Within crystal optics for second-harmonic generation (r2SCAN's bands, shifted to HSE06's gap), CdO4Rb2Ti [I-4] (wavelength: 1064) is found to have a birefringent walk-off at the best phase-matching orientation for a 1064 nm pump of 1.3 °, a birefringence Δn at 1064 nm of 0.040 and a short-wavelength phase-matching limit of the SHG output of 450 nm.
Within crystal optics for second-harmonic generation (r2SCAN's bands, shifted to HSE06's gap), H2O4RbTa [P31m] (wavelength: 1064) is found to have a birefringent walk-off at the best phase-matching orientation for a 1064 nm pump of 2.0 °, a birefringence Δn at 1064 nm of 0.061 and a short-wavelength phase-matching limit of the SHG output of 381 nm.
Within crystal optics for second-harmonic generation (r2SCAN's bands, shifted to HSE06's gap), CFHgKO3 [P-6] (wavelength: 1064) is found to have a birefringent walk-off at the best phase-matching orientation for a 1064 nm pump of 3.7 °, a birefringence Δn at 1064 nm of 0.107 and a short-wavelength phase-matching limit of the SHG output of 402 nm.
Cd2B5O9I·H2O [P1] (wavelength: 1064) was studied in crystal optics for second-harmonic generation (r2SCAN's bands, shifted to HSE06's gap), where its birefringent walk-off at the best phase-matching orientation for a 1064 nm pump equals 1.1 °, its birefringence Δn at 1064 nm equals 0.042 and its short-wavelength phase-matching limit of the SHG output equals 443 nm.
BBaH5 [P6_3mc] (wavelength: 1064) was studied in crystal optics for second-harmonic generation (r2SCAN's bands, shifted to HSE06's gap), where its birefringent walk-off at the best phase-matching orientation for a 1064 nm pump equals 3.1 °, its birefringence Δn at 1064 nm equals 0.092 and its short-wavelength phase-matching limit of the SHG output equals 387 nm.
LiGaSi2N4 [Pc] (wavelength: 1064) was studied in crystal optics for second-harmonic generation (r2SCAN+rVV10's bands, shifted to HSE06's gap), where its birefringent walk-off at the best phase-matching orientation for a 1064 nm pump equals 0.3 °, its birefringence Δn at 1064 nm equals 0.034 and its short-wavelength phase-matching limit of the SHG output equals 516 nm.
lead tetrafluoroberyllate [I-42m] (wavelength: 1064) was studied in crystal optics for second-harmonic generation (r2SCAN+rVV10's bands, shifted to HSE06's gap), where its birefringent walk-off at the best phase-matching orientation for a 1064 nm pump equals 1.6 °, its birefringence Δn at 1064 nm equals 0.046 and its short-wavelength phase-matching limit of the SHG output equals 349 nm.
Within crystal optics for second-harmonic generation (r2SCAN's bands, shifted to HSE06's gap), C2O10SY2 [C2] (wavelength: 1064) is found to have a birefringent walk-off at the best phase-matching orientation for a 1064 nm pump of 2.9 °, a birefringence Δn at 1064 nm of 0.118 and a short-wavelength phase-matching limit of the SHG output of 190 nm.
Within crystal optics for second-harmonic generation (PBE's bands, shifted to HSE06's gap), CaOsBeH6 [P3m1] (wavelength: 1064) is found to have a birefringent walk-off at the best phase-matching orientation for a 1064 nm pump of 6.3 °, a birefringence Δn at 1064 nm of 0.220 and a short-wavelength phase-matching limit of the SHG output of 301 nm.
Within crystal optics for second-harmonic generation (r2SCAN's bands, shifted to HSE06's gap), Cd2B5O9At·H2O [P1] (wavelength: 1064) is found to have a birefringent walk-off at the best phase-matching orientation for a 1064 nm pump of 2.2 °, a birefringence Δn at 1064 nm of 0.079 and a short-wavelength phase-matching limit of the SHG output of 369 nm.